| Formula | Symmetry | System | Functional | Remark | Result |
|---|---|---|---|---|---|
| Pt$_3$S$_4$Se$_2$ | #164 | under biaxial strain of +1.5% in the (0001) plane | rVV10 | - | ΔE vs. the undeformed cell 4.888 meV per atom; average of the two in-plane principal stresses (tension taken as positive) 2.609 GPa |
| AcH$_2$ | #225 | -1.5% uniaxial strain parallel to [111] | SevenNet-l3i5 (machine-learned potential) | - | lowest ω$_{opt}$(Γ) (< 0 if imaginary) 710.5 cm^-1 |
| Cr2Te3 | R-3 | +3.6% uniaxial strain along [0001], other dimensions held | DFT (LDA) | doubtful | D(E) averaged from about 0.2 eV below to about 0.2 eV above E$_F$ 0.403 states/eV per atom; spin polarization ratio near the Fermi energy 20.84 % |
| BaSrMn2O6 | P-6m2 | spins alternating (0001) planes | MS2 | doubtful: it includes the strain energy of another functional's geometry | energy difference ΔE with respect to the ferromagnetically initialised state -193.4 meV per Mn atom |
| AlBP$_2$ | - | 2D sheet | DFT (LDA) | - | lowest ω$_{opt}$(Γ) (< 0 if imaginary) -75.14 cm^-1 |
| Cd2FeO6 | - | sheet | hybrid DFT (HSE06) | - | computed E$_g$ 0.0 eV |
| As | #12 | - | DFT (LDA) | - | D(E) averaged from about 0.4 eV below to about 0.4 eV above E$_F$ 0.369 states/eV per atom |
| GeSb | #194 | - | MACE-MPA-0 (machine-learned potential) | - | V/N 25 A^3/atom |